the reaction Si2Cl6* → SiCl2SiCl3* + Cl* on Si-terminated Mo3Si(110) precovered with 7.4 Cl per nm² (1.35 nm² cell) was studied in rev-vdW-DF2 (remark: this method missed its lab check on clean surfaces' barriers; the barrier may be too high, as the path starts above the reactants' lowest state; the layer rearranges into a higher form than its reference, and a lower one may exist), where its activation barrier relative to the adsorbed reactant equals 2.15 eV and its transition-state energy relative to the gas-phase reactant equals 1.69 eV.
Within rev-vdW-DF2, CHCCHCHCHC(a) → CCHCHCHCC(a) + H(a) on RuAl(110)-Al/Ru (remark: this method missed its lab check) is found to have an activation barrier relative to the adsorbed reactant of 0.91 eV.
Within rev-vdW-DF2, CH3CHCHC(CH3)O* → CH3CCHC(CH3)O* + H* on the Al-terminated NiAl(100) surface (remark: this method missed its lab check) is found to have an activation barrier relative to the adsorbed reactant of 1.24 eV and a transition-state energy relative to the gas-phase reactant of -2.12 eV.
Within rev-vdW-DF2, the reaction Al(CH3CH(CH2)CH3)(iPr-amd)* → Al(CH3CH(CH2)CH3)* + iPr-amd* on Al-terminated Ni2Al3(10-11) (iPr-amd: N,N'-diisopropylacetamidinate) (remark: this method missed its lab check) is found to have an activation barrier relative to the adsorbed reactant of 1.09 eV.
Within rev-vdW-DF2, NH3* dissociation into NH2* and H* on Si-terminated TaSi2(10-12) with 7.9 preadsorbed N atoms per nm² (surface cell area 1.53 nm²) (remark: this method missed its lab check on clean surfaces' barriers; the surface itself rearranges; the barrier may be too high, as the path starts above the reactants' lowest state; the layer rearranges into a higher form than its reference, and a lower one may exist; the search may have missed a lower arrangement of the layer; may include a further rebuilding of the surface) is found to have an activation barrier relative to the adsorbed reactant of 1.34 eV and a reverse activation barrier from the separately adsorbed products of 2.36 eV.
HCHO(a) → CH2(a) + O(a) on CoSi2(110)-Co/Si was studied in rev-vdW-DF2 (remark: this method missed its lab check), where its activation barrier relative to the adsorbed reactant equals 0.62 eV and its transition-state energy relative to the gas-phase reactant equals -1.33 eV.
Within r2SCAN+rVV10//rev-vdW-DF2, the reaction Mo((CH3)3CN)2(N(CH3)2)2* → Mo((CH3)3CN)2(CH3NCH2)(N(CH3)2)* + H* on Si-terminated tetragonal MoSi2(112) precovered with 4.8 H per nm² (surface cell area 1.65 nm²) (remark: the same calculation in rev-vdW-DF2 missed its lab check on clean surfaces' barriers; the barrier may be far too high, as the path may not begin at the reactant's lowest pose; the surface itself rearranges; the layer rearranges into a higher form than its reference, and a lower one may exist) is found to have an activation barrier relative to the adsorbed reactant of 1.07 eV, a transition-state energy relative to the gas-phase reactant of -2.18 eV and a transition-state energy relative to that on the clean surface, both referenced to the gas phase of -0.19 eV.
the reaction Hf(N(CH3)2)4* → Hf(N(CH3)2)3* + N(CH3)2* on Si-terminated HfSi(210) (axes b < c < a) was studied in RPBE//rev-vdW-DF2 (remark: the reactant is unbound in this method, so this means little), where its activation barrier relative to the adsorbed reactant equals 0.25 eV.
HCOOH(ads) → CHOH(ads) + O(ads) on acetylacetonate-covered Ru(10-15) (1.8 ligands/nm²) (1.69 nm² cell, acac: acetylacetonate) was studied in r2SCAN+rVV10//rev-vdW-DF2 (remark: the same calculation in rev-vdW-DF2 missed its lab check on clean surfaces' barriers; the barrier may be far too high, as the path may not begin at the reactant's lowest pose; the barrier may be too low, as DFT didn't follow the whole path), where its activation barrier relative to the adsorbed reactant equals 0.85 eV and its reverse activation barrier from the separately adsorbed products equals 1.56 eV.
Within rev-vdW-DF2, SiHCl3* → SiHCl2* + Cl* on the Ni/Si-terminated NiSi(010) surface (lattice parameters b < a < c) (remark: this method missed its lab check) is found to have an activation barrier relative to the adsorbed reactant of 0.27 eV and a transition-state energy relative to the gas-phase reactant of -0.75 eV.
CH2C(a) → CHC(a) + H(a) on Ti5Si3(0001)-Si/Ti was studied in RPBE//rev-vdW-DF2 (remark: the program warned about an electronic state; an adsorbed atom has sunk below the surface), where its activation barrier relative to the adsorbed reactant equals 0.09 eV.
Within r2SCAN+rVV10//rev-vdW-DF2, the surface reaction Si2H6(ads) → 2 SiH3(ads) on Si-terminated NiSi2(111) with 7.8 CO per nm² coadsorbed (surface cell area 1.15 nm²) (remark: the same calculation in rev-vdW-DF2 missed its lab check on clean surfaces' barriers; the surface itself rearranges; the layer rearranges into a lower form than its reference; the layer has a lower arrangement that the search missed; counts from the reactant's rearranged layer; the top may be too high, as its layer is in a higher form than the reactant's; the layer is metastable) is found to have an activation barrier relative to the adsorbed reactant of 1.43 eV.